{"formula": "α-Ga2O3 (R-3c) containing 2.6×10²¹ cm⁻³ substitutional Hf on Ga sites (6.25% site fraction)", "case": "periodic array of neutral dopants, at the undoped r2SCAN lattice, no spin-orbit coupling", "xc": "HSE06 on r2SCAN geometries", "remark": "this method missed its lab check", "calculated doping-induced band gap change between the host-like band edges [eV]": 0.022}
{"formula": "an isolated pair of neutral Ta and Pb atoms", "case": "lowest electronic state found, head-on collision, by centre-of-mass energy", "xc": "scalar-relativistic ωB97M-V", "remark": "not checked against measurements; lacks spin-orbit coupling, which matters here", "r_min at 1 eV [angstrom]": 2.156, "r_min at 3 eV [angstrom]": 2.042, "r_min at 10 eV [angstrom]": 1.831, "r_min at 30 eV [angstrom]": 1.585, "r_min at 100 eV [angstrom]": 1.290}
{"formula": "hexagonal Zr", "sg": "P6_3/mmc, no. 194", "case": "lanthanum impurity atoms dissolved", "xc": "optB86b-vdW on r2SCAN geometries", "remark": "the same calculation in r2SCAN missed its lab check on differences between solutes", "Q_vac (equilibrium, from the most stable site) [eV]": 2.51}
{"formula": "a free-standing (110) film of 6 cation layers cut from rutile (P42/mnm) GeO2", "case": "2×1 cell, bare, doped with 1 Hf for Ge per 36 Å² cell, dopants in the middle layers", "xc": "r2SCAN+rVV10", "remark": "not checked against measurements", "mean effective co-ordination number of hafnium": 6.0, "average bond length around hafnium [angstrom]": 2.012, "mean Hf Bader charge [e]": 2.67, "mean change in the vectors of bonds distant from the dopant sites [angstrom]": 0.01}
{"formula": "α-quartz SiO2", "case": "S on the O site paired with C on the Si site, in its lowest form at each charge", "xc": "HSE06", "remark": "the supercell may bias an open shell's anisotropy; not checked against measurements", "change in defect formation energy at -1.5% volumetric strain under hydrostatic deformation, charge state +1, Fermi level at the VBM [meV]": -13, "change in defect formation energy at +1.5% volumetric strain under hydrostatic deformation, charge state +1, Fermi level at the VBM [meV]": 24, "change in defect formation energy at -2% biaxial strain in the (001) plane for charge state +1, with the Fermi level at the VBM [meV]": -23, "formation enthalpy change of the defect in charge state +1 with uniaxial loading along [100] to -1% strain, preferred orientation, Fermi energy at the valence-band edge [meV]": -59, "formation enthalpy change of the defect in charge state +1 with uniaxial loading along [100] to +1% strain, preferred orientation, Fermi energy at the valence-band edge [meV]": -31}
{"formula": "SiF3CH3 bound to the Si-terminated (210) face of HfSi (unit cell with b < c < a)", "xc": "rev-vdW-DF2", "ΔE_ZPE upon adsorption [eV]": 0.01, "Bader charge on the adsorbate (net) [e]": -0.07, "adsorption-induced work function shift Δφ for a surface area of 1.07 nm² per adsorbate [eV]": -0.40, "highest-frequency harmonic mode of the adsorbate [cm⁻¹]": 3037}
{"formula": "reaction Si3H8* + Br* → SiH3SiH2SiH2* + HBr* on Si-terminated NbSi2(10-12) precovered with 6.5 Br per nm²", "case": "1.53 nm² cell", "xc": "optB88-vdW//rev-vdW-DF2", "remark": "the same calculation in rev-vdW-DF2 missed its lab check on clean surfaces' barriers; the surface itself rearranges; the layer rearranges into a higher form than its reference, and a lower one may exist; only an estimate, as no saddle converged; it binds differently on the clean surface; the clean surface's value is doubtful", "change in apparent activation energy relative to the clean surface, both measured from the gas phase [eV]": 2.01}
{"formula": "bare Si0.5Ge0.5(100), with buckled dimers (p(2×2))", "case": "C atom (in C8H13Pt; bonded to 3 H and C) of reacted Pt(MeCp)Me3 (split into C8H13Pt (on Ge and Si) and CH3 (on Si)), coverage 0.82 per nm²", "xc": "r2SCAN ΔSCF on r2SCAN+rVV10 geometries", "remark": "not checked against measurements; one random arrangement of the alloy; other products may be lower", "core-level C 1s binding-energy shift (relative to C bonded to 3 H and C in gaseous Pt(MeCp)Me3) [eV]": -0.52, "initial-state part of the C 1s shift (relative to C bonded to 3 H and C in gaseous Pt(MeCp)Me3) [eV]": 1.00, "final-state (screening) part of the C 1s shift (relative to C bonded to 3 H and C in gaseous Pt(MeCp)Me3) [eV]": -1.52}
{"formula": "hexagonal AlTi2N", "sg": "P6_3/mmc, no. 194", "case": "Au_i diffusion", "xc": "RPBE on r2SCAN geometries", "remark": "not checked against measurements", "in-plane migration barrier, (001) plane [eV]": 0.13, "transition-state solution energy of Au, highest saddle, vs. elemental bulk Au [eV]": 1.61}
{"formula": "h-BN", "sg": "P63/mmc", "case": "N on B's site next to N on B's site, at the measured lattice, charge -1, spin 1/2, about C1 symmetry, nucleus: B with 3 N at 1.45 to 1.48 Å, 2.49 Å from the atom with the most spin", "xc": "r2SCAN on HSE06 geometries", "remark": "a lower, rearranged state exists; in a test radical the isotropic part was over 25% off the all-electron value", "¹¹B Fermi contact term A_iso [MHz]": 13.3, "axial part b of the boron-11 hyperfine tensor (where A∥ = a + 2b) [MHz]": 2.70}
{"formula": "post-reaction complex of the gas-phase protolysis TaH2(CH3O)3 + H2 → TaH3(CH3O)2 + CH3OH", "case": "singlet", "xc": "ωB97X-D3(BJ)", "ΔS with respect to the free reactants at 298 K and 1 bar [J/(mol K)]": -117.9, "Hirshfeld partial charge summed over the first reactant's atoms [e]": -0.01}
{"formula": "SiO2/Si(001) stack", "case": "Si atom (bonded to 3 Si at 2.34 to 2.40 Å and 1 As at 2.39 Å; bonded to the added As; 1.9 Å into the Si from the interface) at a Si dangling bond (backed by three Si, a model of the Pb1 centre) with As in place of the Si (charge 0; 0.5 Å into the Si from the interface) in a stack", "xc": "r2SCAN ΔSCF on HSE06 geometries", "remark": "atoms' shifts narrowly missed their lab check; one small model of the interface; the frozen core made Si's shifts 12% too large in test molecules", "Si 2p core-level binding-energy shift ΔEB from the average peak position inside the pristine silicon [eV]": 0.20}
{"formula": "clean AlN(10-10) surface", "case": "neutral P atom on N's site, 1.23 nm² cell", "xc": "r2SCAN+rVV10", "remark": "this method missed its lab check", "surface segregation energy from the 6th atomic layer, negative if favorable [eV]": -3.10, "ΔE_seg from layer 6 to layer 2, negative when the atom prefers layer 2 [eV]": -0.94, "segregation energy, 6th atomic layer → 3rd atomic layer (negative = favourable) [eV]": -0.45, "segregation energy from the sixth to the fourth atomic layer, negative if favourable [eV]": -0.07}
{"formula": "decomposition of surface-bound CH2CCH2O to surface-bound CHCCH2O and hydrogen adatom on Co(0001)", "xc": "optB88-vdW//rev-vdW-DF2", "remark": "not checked against measurements", "reaction energy relative to isolated adsorbed species, without coadsorbate interactions [eV]": -0.53}
{"formula": "a-InGaZnO4", "case": "reaction Zn-O + NH3 → Zn-NH2 + H-O of one molecule with one Zn-O bond, at one 2.01 Å bond picked as typical, with the attacked Zn bonded to 4 O, and the leaving O to 2 Zn and 2 In at angles of 107°, 118° and 127° to the bond", "xc": "rev-vdW-DF2 on r2SCAN+rVV10 geometries", "remark": "the same calculation in r2SCAN+rVV10 missed its lab check on reaction energies; a learned potential made the glass; other bonds change too; the search is unsure in glasses with a metal; the molecule falls apart with next to no barrier", "product-state energy with the free molecule plus empty glass as the zero of energy (negative = more stable) [eV]": 1.68}
{"formula": "amorphous gallium-zinc oxide (2:1 Ga:Zn)", "case": "H atom (neighbours Ga at 1.58 Å (which has 3 O), Zn at 1.90 Å (3 O); nearest O at 2.49 and 2.65 Å) at an O vacancy with one H 4.1 Å away (charge -1; as H on metal; the missing O was bonded to 2 Ga and 1 Zn; the metals nearest to the vacant site are Zn at 1.3 Å, Ga at 1.4 Å, Ga at 2.5 Å, Ga at 3.3 Å and Ga at 3.7 Å)", "xc": "HSE06 on r2SCAN geometries", "remark": "such values missed their lab check, which had only other elements; a learned potential made the glass; metals trap two of the electrons; includes a lasting rearrangement of the glass", "C_Q(²H) [MHz]": 0.073, "EFG asymmetry parameter η": 0.27}
{"formula": "amorphous SiO_x (x = 1.5) in a supercell of composition Si44O66", "case": "reaction Si-O + HCl → Si-Cl + H-O of one molecule with one Si-O bond, at one 1.63 Å bond picked as typical, with the attacked Si bonded to 4 O, and the leaving O to 2 Si at an angle of 156° to the bond, in the product", "xc": "r2SCAN+rVV10", "remark": "the glass is a bond-switching model", "Si–O distance for the scissile bond (attacked to departing atom) [angstrom]": 3.08, "d(Si–Cl) between the attacked atom and the Cl from the molecule [angstrom]": 2.07, "d(Cl_molecule–H_transferred) [angstrom]": 2.57, "separation between the departing oxygen and the hydrogen being transferred [angstrom]": 0.97}
{"formula": "Zn0.67Mg0.33O in the layered hexagonal phase constrained to stay flat, with Se replacing 4.17% of the anions", "case": "stress-free, one quasi-random Zn32Mg16O46Se2 cell", "xc": "r2SCAN+rVV10", "unit-cell volume per cation site [Å³]": 23.07, "c/a ratio": 1.287}
{"formula": "tetragonal AlGaSb2", "sg": "P-4m2, no. 115", "case": "Li on the Al site, an ordered alloy", "xc": "HSE06", "remark": "spin-orbit coupling matters here, and is left out; may be too deep", "(-/2-) charge transition level above the VBM [eV]": 0.43, "(-/2-) charge transition level below the CBM [eV]": 0.67}
{"formula": "β-Si3N4(0001) with 6.0 NH2 and 6.0 NH per nm²", "case": "F atom (in ClF, which has no bond to the surface; bonded to Cl; accepting an H bond from N) of reacted ClF3 (split into ClF2 (with no bond to the surface) and F (on N)), coverage 0.67 per nm²", "xc": "HSE06 ΔSCF on r2SCAN+rVV10 geometries", "remark": "not checked against measurements; other products may be lower; less sure, as electrons probably drifted into a level that the hole pulls down", "core-level F 1s binding-energy shift relative to F bonded to Cl in gaseous ClF3, a mean over 3 such atoms [eV]": -4.71}
{"formula": "monoclinic HfO2", "sg": "P21/c", "case": "Si on Hf's site next to Si on Hf's site, in its lowest form at each charge", "xc": "HSE06", "remark": "the supercell may bias an open shell's anisotropy; it may have changed its form; not checked against measurements", "change in defect formation energy at -2% biaxial strain in the (001) plane for charge state +1, with the Fermi level at the VBM [meV]": -788}
{"formula": "bare w-ZnO(10-10)", "case": "Cl atom (in Cl3Si; bonded to Si, and to Zn of the surface; Cl-Si 2.10 Å, Cl-surface Zn 2.56 Å) of the adsorbed product of the step Si2Cl6 → SiCl3* + SiCl3* (SiCl3 = trichlorosilyl), coverage 0.75 per nm²", "xc": "r2SCAN ΔSCF on r2SCAN+rVV10 geometries", "remark": "not checked against measurements; the product may have lower forms", "Cl 2p3/2 binding energy shift relative to Cl bonded to Si in gas-phase Si2Cl6 [eV]": -0.71, "Cl 2p3/2 CLS in the initial-state approximation, relative to Cl bonded to Si in isolated Si2Cl6 molecules [eV]": 0.54, "screening contribution to the Cl 2p3/2 binding energy shift with respect to Cl bound to Si in gaseous Si2Cl6 [eV]": -1.25}
{"formula": "clean Si(001)-2×1", "case": "band of the rock of SiH3 bonded to Ge (2 modes per cell) at the reacting site after the step SiH4(g) → SiH3* + H* (at neighbouring atoms of two dimers in one row (bare Ge and bare Ge)), 2.4 nm² cell", "xc": "rev-vdW-DF2", "remark": "not checked against measurements; the product may have lower forms", "IR band intensity per simulation cell (electric field along the surface normal) [km/mol]": 0.6}
{"formula": "single O atom inserted into amorphous Hf41Si11N48", "case": "in one cell, at the highest saddle of the easiest endless path, with nearby atoms Si 1.69, Si 1.73, Hf 2.34 Å away", "xc": "r2SCAN", "remark": "a learned potential made the glass", "Bader charge on O [e]": -1.71, "O partial volume (approx.) [Å³]": 6.3, "maximum host-atom displacement (Si atom) [angstrom]": 0.47}